Benchmark for cubic EuNbO3

Lattice constant a. Measurements give 4.028 Å (cubic perovskite). Calculations give 4.005 Å with DFT (PBEsol).